Simulation summary

When TiSi$_{2}$O$_{6}$ (space group C2, no. 5) is calculated with rigid-ion Morse (force field), the cell volume per atom is 14.4 Å³/atom.
We ran AM05 on Ru$_{2}$P (diruthenium phosphide) (space group Pnma, no. 62) (+1% isotropic strain within the (001) plane) and found that its DOS within ~0.4 eV of E$_{F}$ is 0.930 states/eV per atom.
We ran DFT-PBEsol on RbLuPI (space group R3m, no. 160) (at 4 GPa) and found that its conduction-band effective mass is 0.63 m0.
We ran GFN1-xTB (tight binding) on 2H-aluminum phosphide (+2% axial strain in the [1$\bar{1}$00] direction) and found that its cell volume per atom is 21.7 Å³/atom.